* HgCdTe2 in Pmn21: r²SCAN+rVV10 calculated direct band gap with SOC 0.08 eV